Computed values

Hf at the Σ5 (310)[001] symmetric tilt grain boundary in fcc Cu, substituting for Cu 2.1 Å from the boundary plane, one solute atom per 0.81 nm² by r2SCAN (remark: this method missed its lab check) => segregation energy from a substitutional site in bulk Cu (negative if bound) -0.37 eV